Simulation summary

## LaOs2B2 (space group Fddd)
r2SCAN+rVV10 results
energy of formation: -0.49 eV/atom

## (111)-oriented ZrAu₂Zn surface (space group Fm3̄m, No. 225)
r2SCAN+rVV10 results
work function: 4.69 eV